Computed values

With PBE+D4, we obtain for In5GaP6 in P3m1 a hole mass (harmonic mean over directions) of 0.139 m_e.

With PBE+D3, we obtain for monoclinic Ga3LuO6 in Cm, no. 8 a hole mass (harmonic mean over directions) of 0.940 m_e, a shear modulus (Hill average) of 56.20 GPa and a Young's modulus (Hill average) of 148.9 GPa.

With DFT-LDA, we obtain for tetragonal MgSn2ZnO4 in P4/nmm, no. 129 (at 2 GPa) a hole mass (harmonic mean over directions) of 0.664 m_e.

Calculations on monoclinic WMo2S6 in Cm, no. 8 (+3% biaxial strain in the (001) plane) with vdW-DF2 yield a hole mass (harmonic mean over directions) of 0.803 m_e.

Calculations on InGa4P5 in I-4 with GGA-PBEsol yield a hole mass (harmonic mean over directions) of 0.194 m_e, a shear modulus (Hill average) of 47.94 GPa, a Young's modulus (Hill average) of 120.0 GPa, an elastic constant C11 of 134.5 GPa and an elastic constant C12 of 47.96 GPa.

Calculations on CdZnSnO4 in Pmc21 with GGA-PBE (remark: doubtful) yield a hole mass (harmonic mean over directions) of 1.700 m_e.

With DFT-LDA, we obtain for rhombohedral ordered AlP0.5As0.5 in R3m, no. 160 a hole mass (harmonic mean over directions) of 0.275 m_e.

Calculations on hexagonal Cd2InAlO5 in P63/mmc, no. 194 with GGA-PBEsol yield a hole mass (harmonic mean over directions) of 3.499 m_e.

Calculations on YScInN3 in I4mm with GGA-PBEsol yield a hole mass (harmonic mean over directions) of 0.377 m_e.

With GGA-PBEsol, we obtain for rhombohedral Sc2GaAlO6 in R3, no. 146 (at 2.5 GPa) (remark: doubtful) a hole mass (harmonic mean over directions) of 1.078 m_e.

Calculations on orthorhombic SnGeSi2O8 in Pmmm, no. 47 with GGA-PBE yield a hole mass (harmonic mean over directions) of 1.448 m_e.

With GGA-PBEsol, we obtain for tetragonal SnPbS4 in I-4, no. 82 a hole mass (harmonic mean over directions) of 0.423 m_e.

Calculations on hexagonal Sc2LuAlO6 in P-6m2, no. 187 with r²SCAN yield a hole mass (harmonic mean over directions) of 1.308 m_e.

With GGA-PBEsol, we obtain for monoclinic Mg2CdZnS4 in Pm, no. 6 (+2.25% biaxial strain in the (010) plane) a hole mass (harmonic mean over directions) of 0.447 m_e, an energy relative to the unstrained cell of 6.913 meV/atom and a mean in-plane stress, positive in tension of 2.318 GPa.

With GGA-PBE, we obtain for α-Ge3N4 (-2.4% biaxial strain in the (0001) plane, other dimensions held) (remark: doubtful) a hole mass (harmonic mean over directions) of 1.469 m_e and an energy relative to the unstrained cell of 19.36 meV/atom.

Calculations on trigonal Cu2InScO4 in P-3m1, no. 164 with GGA-PBEsol (remark: doubtful) yield a hole mass (harmonic mean over directions) of 2.281 m_e.